Simulation summary

According to r2SCAN+rVV10, C$_{10}$H$_{10}$N$_2$O$_2$S in Cc has a m*$_{DOS}$ (electrons) of 5.8 m_0, a N$_c$ at 300 K of 3.5e+20 per cm³, a ΔE to next CB of 0.12 eV, a hole effective mass of 3.8 m_0, a hole DOS effective mass of 3.2 m_0 and an effective valence band density of states (300 K) of 1.4e+20 per cm³.
According to r2SCAN+rVV10, Y$_6$Te$_2$S in C2/m has a perceptual lightness L* of 74, a CIELAB a* (+ red, − green) of -1, a CIE 1976 b* coordinate of 9 and a chroma (C*$_{ab}$) of 9.
At the DFT-r2SCAN level, TaCoRhPd in Pmmm shows an elastic stiffness C11 of 333 GPa, an elastic stiffness C12 of 191 GPa, an elastic stiffness C13 of 179 GPa, an elastic stiffness C22 of 394 GPa, an elastic stiffness C23 of 165 GPa and an elastic stiffness C33 of 334 GPa.
According to DFT-r2SCAN, NbZn$_3$Al$_3$ in R$\bar{3}$m has a ħω_p (intraband, unscreened) of 5.37 eV, a minimum unscreened plasma energy over polarizations of 4.61 eV, a first (lowest) plasmon energy of 15.41 eV, a solar absorptance α$_s$ (opaque) of 46 %, a fraction of daylight transmitted by a 10-nm-thick film of 31 % and a hyperbolic window width of 0.00 eV.